DFT results

At the r2SCAN level, Sb_As at the (110) APB in cubic InAs (F$\bar{4}$3m, No. 216) (with an in-plane translation away from the ideal structure, q = 0) (remark: not checked against measurements; the reference site may not be converged) shows a segregation energy at the site closest to the fault plane (negative = bound) of -0.199 eV.

At the RPBE level, cubic Au (Fm$\bar{3}$m, No. 225) (under (110)[001] shear, all other stress components relaxed) (remark: past the first instability in r2SCAN) shows a Cauchy shear stress at 10.5% shear strain of 1.75 GPa, a Cauchy shear stress at 12.2% shear strain of 1.87 GPa, a Cauchy shear stress at 14% shear strain of 1.93 GPa, a Cauchy shear stress at 15.7% shear strain of 1.96 GPa, a Cauchy shear stress at 17.5% shear strain of 1.93 GPa and a Cauchy shear stress at 21% shear strain of 1.81 GPa.

At the r2SCAN level, an In atom (bonded to 6 O; 3.09 Å from the defect) at interstitial H (charge +1; as a hydroxyl; nearest metals Zn at 2.3 Å, Zn at 2.4 Å, In at 2.6 Å, Zn at 2.7 Å and Ga at 2.9 Å) in low-density non-crystalline InGaZnO$_{4}$ (mass density 4.75 g/cm³) (remark: not checked against measurements; a learned potential made the glass; without the cell's charged background, about 0.2 eV higher per unit of positive charge; with the core hole its sign may differ) shows an initial-state In 1s core-level shift (CLS) from the mean In binding energy in the defect-free film of 0.29 eV and a ΔE$_{B}$(In 1s, initial state) with respect to the same site in the defect-free cell of 0.08 eV.

At the r²SCAN+rVV10//rev-vdW-DF2 level, CHD* on Ru(0001) (chd: 1,3-cyclohexadiene) (remark: the same calculation in rev-vdW-DF2 missed its lab check) shows an adsorption energy E$_{ads}$ (negative = bound) of -2.89 eV and a ΔE$_{f}$ [CH$_{4}$(g)/H$_{2}$(g) reference] of 4.51 eV.